Calculated properties

Formula; Symmetry; Method; Result; experiment
Al2CO; Pmc21; r2SCAN; "density 3.07 g/cm³; cohesive energy 5.84 eV/atom"; Al2CO (wurtzite type, P63mc): density = 3.09 g/cm³ (X-ray density, x-ray diffraction)
Cs2NaAlBi2; Ibam, No. 72; PBE; "density 4.96 g/cm³; energy above competing phases -62 meV/atom; cohesive energy 2.23 eV/atom"; -
SbOF; P4/nmm; PBE; "density 6.06 g/cm³; energy above competing phases 127 meV/atom; cohesive energy 3.98 eV/atom"; -
Rb2LiRhBr6; Pnnm; r2SCAN+rVV10; "density 4.43 g/cm³; energy above competing phases -15 meV/atom; cohesive energy 3.20 eV/atom"; -
Ba2EuBiO6; Fm-3m, No. 225; r2SCAN+rVV10; "density 7.50 g/cm³; energy above competing phases 15 meV/atom; cohesive energy 5.19 eV/atom"; -
NbAu2Zn; Fm-3m, No. 225; r2SCAN; "density 13.61 g/cm³; energy above competing phases 141 meV/atom; cohesive energy 3.75 eV/atom; states at Fermi level 0.54 per eV per atom"; -
Rb4Sc5S10; C2/m; r2SCAN; "density 3.07 g/cm³; cohesive energy 4.71 eV/atom; states at Fermi level 0.27 per eV per atom"; -
Sc2Mo2AlC3; P63/mmc, No. 194; r2SCAN; "density 5.59 g/cm³; cohesive energy 6.10 eV/atom; states at Fermi level 0.52 per eV per atom"; -
Mo3Cl7; C2/m, No. 12; r2SCAN+U+rVV10; "density 3.36 g/cm³; energy above competing phases 166 meV/atom"; -
CaPtF6; R-3; r2SCAN; "density 4.95 g/cm³; energy above competing phases -96 meV/atom; cohesive energy 4.22 eV/atom"; density = 4.86 g/cm³ (LiSbF6 type, powder)
Na2BeCl4; Fddd; r2SCAN; "density 2.02 g/cm³; cohesive energy 3.49 eV/atom"; -
Fe3AuN; Pm-3m, No. 221; r2SCAN; "density 10.75 g/cm³; energy above competing phases -13 meV/atom; cohesive energy 4.53 eV/atom; states at Fermi level 0.48 per eV per atom"; -
K2GdF5; I4mm, No. 107; r2SCAN+rVV10; "density 2.45 g/cm³; energy above competing phases 288 meV/atom; cohesive energy 4.79 eV/atom"; -
LaSn; I4/mmm; PBE; "density 7.12 g/cm³; energy above competing phases 63 meV/atom; cohesive energy 4.45 eV/atom; states at Fermi level 0.91 per eV per atom"; -
Sr2Sn; Fm-3m, No. 225; r2SCAN; "density 3.80 g/cm³; energy above competing phases 16 meV/atom; cohesive energy 3.02 eV/atom"; Sr2Sn (NiSiTi type, Pnma): density = 4.29 g/cm³ (X-ray diffraction)
Pt2ZrAl; P63/mmc, No. 194; r2SCAN; "density 12.30 g/cm³; cohesive energy 6.40 eV/atom; states at Fermi level 0.57 per eV per atom"; -